| formula | space group | system | theory | magnetic moment [μB/atom] |
|---|---|---|---|---|
| ordered Fe2CoSi0.5Ge0.5 | P-4m2, tetragonal | superlattice with 1/1 periodicity | DFT (PBEsol) | 1.23 |
| B2 CdNd | - | - | DFT (PBEsol) | 1.92 |